First-principles data

| Compound | System | Functional | Remark | Result |
|---|---|---|---|---|
| an isolated pair of neutral Rb and Ir atoms | lowest electronic state found, relative to the separate atoms | scalar-relativistic Hartree-Fock | not checked against measurements; lacks spin-orbit coupling, which matters here | interaction energy at a separation of 1.1 Å 147.7 eV; interaction energy at a separation of 1.2 Å 94.36 eV; interaction energy at a separation of 1.3 Å 60.97 eV; interaction energy at a separation of 1.4 Å 39.66 eV; interaction energy at a separation of 1.5 Å 25.94 eV; interaction energy at a separation of 1.6 Å 17.11 eV |
| isolated neutral Li–Ar atom pair | lowest electronic state found, relative to the separate atoms | scalar-relativistic MP2 | not checked against measurements | interaction energy at a separation of 0.05 Å 11050.0 eV; interaction energy at a separation of 0.07 Å 7057.5 eV; interaction energy at a separation of 0.1 Å 4208.3 eV; interaction energy at a separation of 0.125 Å 2972.8 eV; interaction energy at a separation of 0.15 Å 2211.1 eV; interaction energy at a separation of 0.2 Å 1360.8 eV |
| isolated neutral Si–Pt atom pair | lowest electronic state found, relative to the separate atoms | scalar-relativistic PBE0 | not checked against measurements; lacks spin-orbit coupling, which matters here | interaction energy at a separation of 1.5 Å 5.916 eV; interaction energy at a separation of 1.6 Å 1.052 eV; interaction energy at a separation of 1.8 Å -3.750 eV; interaction energy at a separation of 2 Å -5.089 eV |
| an isolated pair of neutral Ar and Zn atoms | lowest electronic state found, relative to the separate atoms | scalar-relativistic ωB97M-V | not checked against measurements | interaction energy at a separation of 0.5 Å 1047.5 eV; interaction energy at a separation of 0.6 Å 567.0 eV; interaction energy at a separation of 0.7 Å 318.6 eV; interaction energy at a separation of 0.8 Å 192.0 eV; interaction energy at a separation of 0.9 Å 122.8 eV; interaction energy at a separation of 1 Å 81.37 eV |